First-principles data

We ran HSE06 hybrid DFT on interstitial ruthenium (Ru<sub>i</sub>) in cubic Y<sub>2</sub>O<sub>3</sub> (Ia-3) (in the lowest form on its migration path) (remark: the supercell may bias an open shell's anisotropy; not checked against measurements) and found that its lowest principal value of the elastic dipole (positive if it expands the crystal) (charge +2, Fermi level at the valence band top) is 3.9 eV, its middle principal value of the elastic dipole (positive if it expands the crystal) (charge +2, Fermi level at the valence band top) is 3.9 eV and its highest principal value of the elastic dipole (positive if it expands the crystal) (charge +2, Fermi level at the valence band top) is 10.5 eV. We ran DD-r2SCAN on substitutional niobium on the germanium site (Nb<sub>Ge</sub>) in argutite (GeO<sub>2</sub>) (in its lowest form at each charge) (remark: the supercell may bias an open shell's anisotropy; not checked against measurements) and found that its lowest principal value of the elastic dipole (positive if it expands the crystal) (charge 0) is 8.4 eV, its middle principal value of the elastic dipole (positive if it expands the crystal) (charge 0) is 16.0 eV and its highest principal value of the elastic dipole (positive if it expands the crystal) (charge 0) is 22.6 eV. We ran DD-r2SCAN on substitutional iron on the aluminum site (Fe<sub>Al</sub>) in rhombohedral LaAlO<sub>3</sub> (in its lowest form at each charge) (remark: rough, as the host's stress is far from linear; the supercell may bias an open shell's anisotropy; not checked against measurements) and found that its lowest principal value of the elastic dipole (positive if it expands the crystal) (charge -1, Fermi level at the valence band top) is 10.6 eV, its middle principal value of the elastic dipole (positive if it expands the crystal) (charge -1, Fermi level at the valence band top) is 14.9 eV and its highest principal value of the elastic dipole (positive if it expands the crystal) (charge -1, Fermi level at the valence band top) is 17.3 eV. We ran HSE06 hybrid DFT on a lithium–silicon defect pair (Li<sub>Ga</sub>–Si<sub>Ga</sub>) in alpha-GaN (in its lowest form at each charge) (remark: not checked against measurements) and found that its lowest principal value of the elastic dipole (positive if it expands the crystal) (charge -1, Fermi level at the valence band top) is -6.9 eV, its middle principal value of the elastic dipole (positive if it expands the crystal) (charge -1, Fermi level at the valence band top) is -6.5 eV and its highest principal value of the elastic dipole (positive if it expands the crystal) (charge -1, Fermi level at the valence band top) is -3.9 eV. When B on Si's site next to C on Si's site in 4H-SiC (P63mc) (in its lowest form at each charge) is calculated with DD-r2SCAN (remark: the pair may not be bound; not checked against measurements), the lowest principal value of the elastic dipole (positive if it expands the crystal) (charge -1, Fermi level at the valence band top) is -24.9 eV, the middle principal value of the elastic dipole (positive if it expands the crystal) (charge -1, Fermi level at the valence band top) is -24.5 eV and the highest principal value of the elastic dipole (positive if it expands the crystal) (charge -1, Fermi level at the valence band top) is -19.5 eV. When a carbon–magnesium defect pair (C<sub>N</sub>–Mg<sub>Al</sub>) in w-AlN (in its lowest form at each charge) is calculated with DD-r2SCAN (remark: the pair may not be bound; not checked against measurements), the lowest principal value of the elastic dipole (positive if it expands the crystal) (charge -2, Fermi level at the valence band top) is -3.9 eV, the middle principal value of the elastic dipole (positive if it expands the crystal) (charge -2, Fermi level at the valence band top) is 23.6 eV and the highest principal value of the elastic dipole (positive if it expands the crystal) (charge -2, Fermi level at the valence band top) is 23.6 eV. When an aluminum–tantalum defect pair (Al<sub>Zr</sub>–Ta<sub>Hf</sub>) in ordered Hf<sub>0.5</sub>Zr<sub>0.5</sub>O<sub>2</sub> (Pc) (an ordered alloy, in its lowest form at each charge) is calculated with HSE06 hybrid DFT (remark: not checked against measurements), the lowest principal value of the elastic dipole (positive if it expands the crystal) (charge -2, Fermi level at the valence band top) is -4.7 eV, the middle principal value of the elastic dipole (positive if it expands the crystal) (charge -2, Fermi level at the valence band top) is 0.0 eV and the highest principal value of the elastic dipole (positive if it expands the crystal) (charge -2, Fermi level at the valence band top) is 9.9 eV. We ran HSE06 hybrid DFT on an yttrium–vacancy defect pair (Y<sub>Al</sub>–V<sub>O</sub>) in alpha-Al<sub>2</sub>O<sub>3</sub> (in its lowest form at each charge) (remark: the supercell may bias an open shell's anisotropy; not checked against measurements) and found that its lowest principal value of the elastic dipole (positive if it expands the crystal) (charge +1, Fermi level at the valence band top) is 12.3 eV, its middle principal value of the elastic dipole (positive if it expands the crystal) (charge +1, Fermi level at the valence band top) is 15.7 eV and its highest principal value of the elastic dipole (positive if it expands the crystal) (charge +1, Fermi level at the valence band top) is 18.2 eV.